First-principles data

## (1 1 0)-oriented Sn$_{2}$OFBr surface (Cmme), 7.7 Å thick
HSE06 hybrid DFT results
electron affinity: 3.0 eV

## (11$\bar{2}$0)-oriented rhombohedral KO$_{3}$I surface, 9.2 Å thick
r2SCAN meta-GGA results
electron affinity: 2.7 eV

## (1 1 0)-oriented Mg$_{2}$ZnS$_{2}$Se surface (Cmc2$_{1}$), 6.0 Å thick
DFT-LDA results
electron affinity: 3.6 eV

## (1 0 0)-oriented Ba$_{2}$InO$_{3}$Br surface (P4/nmm), 10.6 Å thick
N12-SX results
electron affinity: 2.5 eV

## (11$\bar{2}$0)-oriented CdGeTeO$_{6}$ surface (P312), 10.1 Å thick
r²SCAN+rVV10 results
electron affinity: 6.2 eV

## rock-salt SrS (Fm-3m), (001) surface, 12.0 Å film
r2SCAN meta-GGA results
electron affinity: 1.8 eV

## silver zinc gallium sulfide AgZnGaS$_{3}$ (Cm), (0 1 0)-oriented surface, 7.6 Å thick
DFT (PBEsol) results
electron affinity: 4.0 eV

## scandium silver selenide ScAgSe$_{2}$ (P2$_{1}$2$_{1}$2$_{1}$), (1 0 0)-oriented surface, 9.9 Å thick
HISS+SOC results
electron affinity: 3.9 eV

## rubidium lutetium oxide RbLuO$_{2}$ (P6$_{3}$/mmc), (11$\bar{2}$0)-oriented surface, 6.8 Å thick
HSE06 hybrid DFT results
electron affinity: 0.8 eV

## scandium copper oxide ScCuO$_{2}$, (11$\bar{2}$0) slab, approximately 10 Å thick, with Al on the outermost Sc sites
r2SCAN meta-GGA results
electron affinity: 2.8 eV

## (0 0 1)-oriented Ga$_{4}$SiO$_{8}$ surface (C2/m), 22.6 Å thick
DFT (PBEsol) results
electron affinity: 5.5 eV

## (11$\bar{2}$0)-oriented GaPbIO$_{6}$ surface (P312), 10.3 Å thick
HSE06 hybrid DFT results
electron affinity: 4.4 eV